First-principles data

Q: What does transition-state theory on RPBE//r2SCAN+rVV10 give for the reaction O-Hf(C5H5)(OH)2* + H2O → O-Hf(OH)3* + CpH (co-reactant's ligand exchange; following O-H* + HfCp(NMe2)3 → O-Hf(C5H5)(NMe2)2* + HNMe2 and then O-Hf(C5H5)(NMe2)2* + H2O → O-Hf(C5H5)(NMe2)(OH)* + HNMe2 and then O-Hf(C5H5)(NMe2)(OH)* + H2O → O-Hf(C5H5)(OH)2* + HNMe2; the grafted Hf is bonded to one O of the surface) on α-cristobalite SiO2(101) with 4.9 single silanols per nm² (1.63 nm² cell) (remark: r2SCAN+rVV10 missed its lab check on barriers; a higher saddle may lie on the way)?
A: The log10(rate/s⁻¹) per free site from the gas at 1 Torr, 100 °C is -9.4, the log10(rate/s⁻¹) per free site from the gas at 1 Torr, 200 °C is -7.0, the log10(rate/s⁻¹) per free site from the gas at 1 Torr, 300 °C is -5.3, the log10(rate/s⁻¹) per free site from the gas at 1 Torr, 400 °C is -4.2, the log10 of the rate constant in s⁻¹ from the adsorbed state at 100 °C is -2.8 and the log10 of the rate constant in s⁻¹ from the adsorbed state at 200 °C is 0.5.

Task: estimate the PBEsol result for the Mo impurity on the (111) surface of Cu (Fm-3m) (Mo adatom at an fcc hollow site on the terrace, unreconstructed vicinal (557) surface, A-type steps, terrace width 12.4 Å, one Mo per 7.6 Å of step length).
Answer: vertical distance above the unrelaxed terrace plane 1.94 angstrom and shortest Mo-Cu interatomic distance 2.50 angstrom

Q: What does harmonic transition-state theory on optB88-vdW//rev-vdW-DF2 give for the reaction Ru(Me-amd)2(CO)2* + O* → Ru(Me-amd)(CO)2* + CH3NC(CH3)(O)NCH3* on Ru(10-11) (Me-amd: N,N'-dimethylacetamidinate) (remark: the same calculation in rev-vdW-DF2 missed its lab check on barriers; the saddle is only one stage's, and another may be higher; DFT didn't follow the whole path)?
A: The 200 °C forward rate constant per site at unit coverages, log10(k/s⁻¹) is -7.1, the 300 °C forward rate constant per site at unit coverages, log10(k/s⁻¹) is -3.7, the 400 °C forward rate constant per site at unit coverages, log10(k/s⁻¹) is -1.4 and the lg(k_rev/s⁻¹) at 300 °C, site-normalised, unit coverages is -2.7.

Task: estimate the rev-vdW-DF2//r2SCAN+rVV10 result for the reaction NH3(g) → NH2* + H* (dissociative adsorption) at two neighbouring atoms of a step's edge (bare C and bare C) on stepped 4H-SiC(0001) surface with bilayer steps, H-terminated except at the reaction site (periodic surface cell, 2.62 nm²) (remark: not checked against measurements).
Answer: adsorption energy prior to reaction, negative for binding -1.34 eV and reaction energy relative to the separated reactants -2.88 eV

Q: What does r2SCAN give for a free-standing (110) slab, 1.9 nm thick, of RuAl (Pm-3m) (9 layers of atoms, upper face decorated with ordered oxygen adatoms at an areal density of 7.9 nm⁻²) (remark: magnetic here, unlike the bulk, perhaps spuriously; functionals differ widely on its moments)?
A: The N(EF) per atom of the conductor is 0.747 states/(eV atom).

Q: What does r2SCAN+rVV10//rev-vdW-DF2 give for CH3NC(CH3)(O)NCH3/Rh(111) (remark: the same calculation in rev-vdW-DF2 missed its lab check; the slab's lower magnetic state isn't used)?
A: The formation energy referenced to gas-phase CH4, NH3, H2O and H2 is 4.44 eV.

Task: estimate the r2SCAN-D4//ωB97X-D3(BJ) result for the reactant complex of the gas-phase ligand exchange SiH3N(CH3)2 + Al(CH3)3 → SiH3CH3 + Al(N(CH3)2)(CH3)2 (singlet) (remark: not checked against measurements).
Answer: enthalpy change from the free reactants at 298 K -93.1 kJ/mol

Task: estimate the PBE0-D3(BJ)/SMD//B3LYP-D4 with 12 explicit outer waters result for H⁺ dissociation from aqueous [MoO2(C2O4)(OH)(H2O)]⁻ to form [MoO3(C2O4)(H2O)]²⁻ (ligand, in any protonation state: oxalate) (remark: the same calculation in ωB97M-V/SMD missed its lab check; the method's mean absolute error on like measurements is 2.2 log units).
Answer: acid dissociation exponent at 25 °C 1.7

Q: What does r2SCAN give for a C–H defect pair (C(i)–H(i)) in diamond cubic Si (charge 0, C1 symmetry, local vibrational mode: the 2nd highest of 7, a bend or wag of H across its bond to C)?
A: The mode frequency (harmonic) is 1082 1/cm, the harmonic mode frequency ω (64-site supercell, Brillouin zone sampled at one point) is 1096 1/cm and the ω_harm (¹²C → ¹³C at the defect's C) is 1079 1/cm.

Task: estimate the PBEsol on HSE06 geometries result for the model's 3 C atoms bonded to three Si and one O in the 4H-SiC in a stack of SiO2 on 4H-SiC(0001) and (000-1) (remark: atoms' shifts narrowly missed their lab check; one small model of the interface).
Answer: mean initial-state C 1s binding-energy shift (relative to the mean line inside the 4H-SiC) 1.40 eV, lowest initial-state C 1s binding-energy shift (relative to the mean line inside the 4H-SiC) 1.34 eV and highest initial-state C 1s binding-energy shift (relative to the mean line inside the 4H-SiC) 1.43 eV

Q: What does B2GP-PLYP-D3(BJ)//ωB97X-D3(BJ) give for the reaction Fe(C2H4)(CO)4(g) + e⁻ → Fe(C2H4)(CO)3⁻(g) + CO(g) (remark: not checked against measurements; the double hybrid and the other functionals disagree; spin-contaminated)?
A: The minimum energy thermochemically required for the reaction at 0 K is 1.37 eV.

Q: What does TASK on r2SCAN geometries give for Si-site P-doped Si3Ge (P-4m2, P/(P+Si) = 2.08%, N_P = 7.5×10²⁰ cm⁻³) (ordered alloy, periodic array of neutral dopants, site beside 4 Si, at the undoped r2SCAN lattice, site symmetry -42m, no spin-orbit coupling) (remark: not checked against measurements; another form is close in energy, and other methods may prefer it; the sampled k-points may miss some valleys)?
A: The Fermi energy measured from the bottom of the conduction band in the dopant-free host with as many added electrons and a uniform neutralizing background is 0.466 eV.

Q: What does HSE06 on r2SCAN geometries give for a Zn atom (bonded to 4 O; to 5 O without the defect; 2.41 Å from the defect) at an O vacancy (charge 0; the missing O was bonded to 2 In and 2 Zn; nearest metals In at 1.6 Å, In at 1.9 Å, Zn at 2.4 Å, Zn at 3.1 Å and Ga at 3.6 Å) in amorphous InGaZnO4 of low density (5.53 g/cm³) (remark: such values missed their lab check; a learned potential made the glass)?
A: The ⁶⁷Zn quadrupole coupling constant (C_Q) is -17.1 MHz.

Task: estimate the a collision-limit estimate on PBE0-D3(BJ) result for the gas-phase reaction BMe2(OEt) → BMe(OEt) + Me (remark: not checked against measurements).
Answer: log10(k∞,max/s⁻¹) at 200 °C -27.0, log10(k∞,max/s⁻¹) at 300 °C -19.0 and log10(k∞,max/s⁻¹) at 400 °C -13.4

Task: estimate the optB88-vdW//rev-vdW-DF2 result for ring fragment cyclo[CH(SiH3)CHCHCHCH] adsorbed on the Si-terminated NiSi2(111) facet (remark: the same calculation in rev-vdW-DF2 missed its lab check on binding energies).
Answer: harmonic ΔG_ads at 200 °C, 10 Pa 0.04 eV, harmonic ΔG_ads at 300 °C, 10 Pa 0.33 eV and harmonic ΔG_ads at 400 °C, 10 Pa 0.61 eV

Task: estimate the PBEsol ΔSCF on r2SCAN+rVV10 geometries result for a C atom (bonded to 3 H and C) of intact adsorbed EtSH on pristine TiN (100) facet (θ = 0.86 nm⁻²) (remark: its lab check passed, but had no case like this; the hole is probably overscreened in this small cell).
Answer: C 1s BE (vs. EF, one-point calibration to experiment) 286.32 eV

Q: What does transition-state theory on rev-vdW-DF2//r2SCAN+rVV10 give for the reaction N-H* + N-AlMe2* → (N)2AlMe* + CH4 (later ligand exchange; following N-H* + AlMe3 → N-AlMe2* + CH4; the grafted Al is bonded to one N and one NH2 of the surface) on AlN(10-10), with one NH2 on each top Al and one H on each top N (0.93 nm² cell) (remark: r2SCAN+rVV10 missed its lab check on barriers; a higher saddle may lie on the way; a lower path may exist)?
A: The log k (base 10, s⁻¹), 100 °C is -5.6, the log k (base 10, s⁻¹), 200 °C is -1.7, the log k (base 10, s⁻¹), 300 °C is 0.9 and the log k (base 10, s⁻¹), 400 °C is 2.7.

Task: estimate the a collision-limit estimate on CCSD(T)//PBE0-D3(BJ) with Lindemann falloff result for the gas-phase reaction Ru(MeCp)2 → Ru(MeCp) + MeCp (remark: not checked against measurements).
Answer: log10 of the upper limit to the rate constant in s⁻¹ at 300 °C in 100 Pa of N2 -33.2

Q: What does r2SCAN give for an In atom (bonded to 5 O; 2.74 Å from the defect) at interstitial H (charge +1; as a hydroxyl; nearest metals In at 2.5 Å, Zn at 2.5 Å, In at 2.7 Å, In at 2.7 Å and Zn at 2.7 Å) in amorphous 1:1:2 indium-gallium-zinc oxide (remark: not checked against measurements; a learned potential made the glass; without the cell's charged background, about 0.2 eV higher per unit of positive charge; with the core hole its sign may differ)?
A: The In 1s binding energy shift in the initial-state approximation, relative to the In mean in the pristine film is -0.02 eV and the In 1s binding energy shift in the initial-state approximation, relative to the same atom without the defect is 0.20 eV.

Task: estimate the rev-vdW-DF2 result for SiH3Br adsorbate on the silicon-terminated (111) face of TiSi2 in the C54 structure (remark: this method missed its lab check; a pose with a barely broken bond is lower; some starts fell apart, so it may be short-lived).
Answer: Ead (negative = bound) -0.32 eV and ΔEf (vs. SiH4(g), HBr(g), H2(g)) -1.05 eV

Task: estimate the r2SCAN+rVV10 result for the reaction Si-O + NH3 → Si-NH2 + H-O of one molecule with one Si-O bond in amorphous SiO2 with one OH group per six Si atoms (Si36O75H6 model) (for one 1.62 Å Si–O bond selected for low product energy, attacked Si coordinated by 4 O, leaving O by 2 Si, Si–O–Si angle 152°) (remark: this method missed its lab check on reaction energies; the glass is a bond-switching model).
Answer: ΔE_rxn (vs. free molecule + empty glass, negative = favourable) -0.39 eV

Q: What does PBEsol + Boltzmann transport with a constant relaxation time give for C11b MoSi2 (r2SCAN-optimized geometry) (remark: the same calculation in r2SCAN missed its lab check on Hall coefficients for a constant mean free path)?
A: The weak-field ordinary Hall coefficient at 295 K with the magnetic field along the a axis is -5.75 ×10⁻¹⁰ m³/C, the 295 K low-field ordinary Hall coefficient (B along c, electrons negative, holes positive) is 49.3 ×10⁻¹⁰ m³/C and the direction-averaged ordinary low-field Hall coefficient RH at 295 K (negative for electrons) is 12.6 ×10⁻¹⁰ m³/C.

Q: What does PBEsol on HSE06 geometries give for a vacancy of Al next to interstitial H in alpha-Al2O3 (R-3c) (charge -1, spin 1/2, about C1 symmetry, nucleus: Al with 6 O at 1.75 to 2.08 Å, 1.94 Å from the atom with the most spin)?
A: The quadrupole coupling constant CQ(²⁷Al) is -4.79 MHz and the spin-up minus spin-down electron count in the atom's Voronoi cell is -0.004 electrons.

Task: estimate the LAK on r2SCAN geometries result for an In atom (with a share of the trapped electrons; neighbours O at 2.16, 2.19, 2.48 and 2.56 Å; nearest metal Ga at 2.61 Å; 1.82 Å from the defect) at an O vacancy holding one H (charge -1; as H on metal; the missing O was bonded to 3 Ga; nearest metals Ga at 1.6 Å, In at 1.8 Å, Ga at 2.1 Å, Ga at 3.1 Å and Ga at 3.4 Å) in amorphous InGaO_x (In/Ga = 1/5) (remark: such values missed their lab check, which had only other elements; a learned potential made the glass; metals trap two of the electrons, and in HSE06 such forms are almost never as stable as charge +1; the sign means little, as η is near 1).
Answer: C_Q (e²qQ/h) of ¹¹⁵In 301 MHz and EFG asymmetry parameter η 0.96

Task: estimate the HSE06 result for Os on Si's site in β-Si3N4 (P63/m) (in its lowest form at each charge) (remark: the supercell may bias an open shell's anisotropy; not checked against measurements).
Answer: thermodynamic transition level ε(0/-1) relative to the valence band maximum at a hydrostatic volumetric strain of -1.5% 3.457 eV, thermodynamic transition level ε(0/-1) relative to the valence band maximum at a hydrostatic volumetric strain of +1.5% 3.415 eV, thermodynamic transition level ε(0/-1) relative to the valence band maximum under -2% biaxial strain in the (001) plane 3.558 eV, thermodynamic transition level ε(0/-1) relative to the valence band maximum under +2% biaxial strain in the (001) plane 3.308 eV, CTL (0/-1) from the valence band edge at -1% strain, [100] uniaxial loading, most favourable orientation 3.429 eV and CTL (0/-1) from the valence band edge at +1% strain, [100] uniaxial loading, most favourable orientation 3.345 eV

Q: What does B2GP-PLYP-D3(BJ)//ωB97X-D3(BJ) give for the reaction ReO3Br(g) + e⁻ → ReO3⁻(g) + Br(g) (remark: not checked against measurements)?
A: The minimum energy thermochemically required for the reaction at 0 K is 0.45 eV.

Q: What does ωB97X-D3(BJ) give for gaseous GaMe2(NHMe)⁺ (doublet, cation of: dimethyl(methylamido)gallium)?
A: The distance from central Ga to ligand C is 1.927 angstrom, the Ga–N interatomic distance is 2.073 angstrom, the C-Ga-C bond angle is 149 degrees, the smallest angle between Ga–C and Ga–N bonds at the same Ga atom is 105 degrees and the largest C–Ga–N bond angle is 106 degrees.

Task: estimate the RPBE ΔSCF on r2SCAN+rVV10 geometries result for a surface Al atom (bonded to 6 Ni and 4 Al, and to C of the adsorbate; level with the adsorbate-free surface's top heavy atom) beside reacted ZnMe2 (split into CH3Zn (on Al and Ni) and CH3 (on Al and Ni)) on pristine NiAl (110) facet (θ = 1.08 nm⁻²) (remark: its lab check passed, but had no case like this; other products may be lower).
Answer: Al 2p3/2 core-level shift with respect to the substrate line 0.29 eV

Q: What does CCSD(T)//ωB97X-D3(BJ) give for the VCl3 + SH dissociation channel of the isolated VCl3(SH) molecule (remark: not checked against measurements; some of this molecule's thresholds have a large triples correction)?
A: The 0 K bond dissociation energy is 2.47 eV.

Q: What does ωB97M-V/SMD//B3LYP-D4 give for the intermediate in the aqueous cleavage of the Si-C bond of SiF3-CH3 (a cluster model of a low-k organosilicate) by water (1 further explicit water, in pure water, associative path; at this point: adduct)?
A: The Wiberg bond index (WBI) for the Si-C bond to the departing group is 0.78, the IAO-derived charge of the silicon center is 1.89 e and the IAO-derived partial atomic charge on the C being displaced is -0.93 e.

Task: estimate the PBEsol result for Au2Be (I4/mmm) (remark: not checked against measurements).
Answer: a-axis ρ₀λ figure of merit in the constant-mean-free-path approximation 8.65 ×10⁻¹⁶ Ω m², (ρ₀λ)_c, constant mean free path 8.63 ×10⁻¹⁶ Ω m² and orientation-averaged ρ₀λ figure of merit in the constant-mean-free-path approximation 8.64 ×10⁻¹⁶ Ω m²

Task: estimate the LAK on r2SCAN geometries result for an In atom (bonded to 6 O; 3.67 Å from the defect) at an O vacancy (charge 0; the missing O was bonded to 3 In and 1 Zn; nearest metals In at 1.7 Å, In at 2.1 Å, Zn at 2.4 Å, In at 2.7 Å and Zn at 3.1 Å) in amorphous 4:2:3 indium-gallium-zinc oxide (remark: such values missed their lab check, which had only other elements; a learned potential made the glass; it may ionize in a larger cell).
Answer: C_Q (e²qQ/h) of ¹¹⁵In 210 MHz